Calculated properties

| Crystal | Symmetry | Theory | Cell volume per atom [Å³/atom] |
|---|---|---|---|
| Zr3Pd3ZnIn2 | Amm2 | DFT-r2SCAN | 18.7 |
| VMoSi | P-62m | DFT-r2SCAN | 13.7 |
| Na3AcPu2S6 | C2/m | DFT-r2SCAN | 25.1 |
| Na3Sc3GeO8 | R-3m | DFT-r2SCAN | 12.0 |